* hydrogen interstitial in melt-quenched amorphous InGaZnO4 (3 K/ps), 168-atom sample no. 1, Fermi level at the conduction band minimum, against ½H2: HSE06 (relaxed in HSE06) (remark: a learned potential made the glass; not checked against measurements; includes a lasting rearrangement of the glass) formation energy of a hydroxyl with two nearby trapped electrons at the most stable site in charge state -1 0.21 eV
* amorphous InZnO_x (In/Zn = 1/5), Zn atom (bonded to 4 O; 3.91 Å from the defect) at an O vacancy (charge +2; the missing O was bonded to 4 Zn; nearest metals Zn at 2.1 Å, Zn at 2.5 Å, Zn at 2.6 Å, Zn at 2.7 Å and Zn at 3.7 Å): DFT (r2SCAN) (remark: such values missed their lab check; a learned potential made the glass; includes a lasting rearrangement of the glass) nuclear quadrupole coupling constant C_Q of ⁶⁷Zn -20.2 MHz, quadrupole asymmetry parameter η 0.83